Computed values

formula & symmetry & functional & computed least direct gap [eV] \\
\hline
olivine lithium iron arsenate & - & r2SCAN+U & 2.18 \\
La₂PtH₄O₂ & Cmce & DFT-r2SCAN & 1.65 \\
SrThTa₂O₈ & P2 & DFT-r2SCAN & 4.71 \\
InTaS₃I & P-1 & r2SCAN+rVV10 & 0.15 \\